Simulation summary

Formula & Case & Method & Result \\
\hline
GaN in the NaCl (B1) structure containing 16.7% magnesium and 8.33% niobium on the metal sites & stress-free, Ga$_{36}$Mg$_{8}$Nb$_{4}$N$_{48}$ SQS supercell, one configuration & r2SCAN+rVV10 & mean Bader charge of Ga 1.73 e; mean Bader charge of Nb 2.47 e; mean Bader charge of Mg 1.72 e; mean Bader charge of N -1.79 e \\
tetragonal (P42/nmc) ZrO$_{2}$:Ga with Ga at a cation-site fraction of 6.25% and compensating V_O at an O-site fraction of 1.56% & on a (111) polar-phase template at -2% epitaxial strain, in its own energetically favored orientation, one Zr$_{30}$Ga$_{2}$O$_{63}$ quasirandom configuration & r2SCAN+rVV10 & mean Bader charge of Ga 2.00 e; mean Bader charge of Zr 2.69 e; mean Bader charge of O -1.34 e \\
Si-substituted GaN in the zinc blende structure, 12.5% of cation sites, charge-balanced by empty cation sites (4.17% of cation sites) & stress-free, Ga$_{40}$Si$_{6}$N$_{48}$ SQS supercell, one configuration & r2SCAN+rVV10 & mean Bader charge of Ga 1.66 e; mean Bader charge of Si 3.15 e; mean Bader charge of N -1.78 e \\
GaN (wurtzite), Mg content 4.17% and Ti content 4.17% of cation sites & stress-free, Ga$_{44}$Mg$_{2}$Ti$_{2}$N$_{48}$ SQS supercell, one configuration & r2SCAN+rVV10 & mean Bader charge of Ga 1.66 e; mean Bader charge of Mg 1.70 e; mean Bader charge of Ti 2.05 e; mean Bader charge of N -1.68 e \\